Calculated properties

## SrEuAu4Sn4 (P4mm, no. 99)
SevenNet-l3i5 (machine-learned potential) results
volume per atom: 26 A^3/atom